First-principles data

Crystal, Space group, System, Functional, Calculated band gap [eV]
ZnCd4S4Se, Cm, -, mBJ, 2.38
sodium lutetium sulfide (NaLuS2), R-3m, "(11-20) surface plane, 5.7 Å film", DFT-HSE06, 2.84
ordered Hf0.5Zr0.5O2, I41/a, -, DFT-PBEsol, 4.23
Si2As2O (010), Cmc21, 12.6 Å film, DFT-PBEsol, 0.51